Computed values

Formula & System & Functional & Remark & Result \\
\hline
amorphous oxide with a metal composition of In:Ga:Zn = 1:3:2 & Ga atom (bonded to 4 O; 3.50 Å from the defect) at an O vacancy holding two H (charge 0; as two H on metals; the missing O was bonded to 1 Ga and 3 Zn; nearest metals Ga at 1.8 Å, Zn at 2.0 Å, Zn at 2.2 Å, Zn at 2.2 Å and Ga at 3.0 Å) & HSE06 on r2SCAN geometries & such values missed their lab check; a learned potential made the glass & NQCC C_Q for Ga-71 -14.7 MHz \\
amorphous-phase Ga₂O₃ & Ga atom (bonded to 5 O; to 6 O without the defect; 2.59 Å from the defect) at interstitial H (charge -1; as H on metal; nearest metals Ga at 1.6 Å, Ga at 1.7 Å, Ga at 2.5 Å, Ga at 2.6 Å and Ga at 3.2 Å) & DFT-r2SCAN & such values missed their lab check; a learned potential made the glass; usually not the lowest form at this charge & NQCC C_Q for Ga-71 16.2 MHz; asymmetry parameter of the nuclear quadrupole interaction 0.63 \\
amorphous oxide with a metal composition of In:Ga:Zn = 1:1:2 & Ga atom (bonded to 4 O; 3.94 Å from the defect) at interstitial H (charge -1; as H on metal; nearest metals Ga at 1.6 Å, Ga at 2.4 Å, In at 2.4 Å, Zn at 2.5 Å and Zn at 3.2 Å) & HSE06 on r2SCAN geometries & such values missed their lab check; a learned potential made the glass; usually not the lowest form at this charge & NQCC C_Q for Ga-71 -13.8 MHz \\
amorphous oxide with a metal composition of In:Ga:Zn = 1:4:1 & Ga atom (bonded to 4 O at 1.80 to 1.87 Å) (the lower in coupling of 2 such), no defects, quench #2 & LAK on r2SCAN geometries & such values missed their lab check; a learned potential made the glass & NQCC C_Q for Ga-71 13.9 MHz \\